First-principles data

Calculations on Ca1 H1 K1 O4 Si1 [P21] with r2SCAN meta-GGA yield a K-site Vzz of 2.95 ×10²¹ V/m², a quadrupole asymmetry parameter for potassium of 0.39, a size of the K NMR quadrupolar coupling CQ of 4.30 MHz, a highest pure quadrupole resonance frequency of potassium of 2.20 MHz, a Ca-site Vzz of 3.34 ×10²¹ V/m² and a quadrupole asymmetry parameter for calcium of 0.61.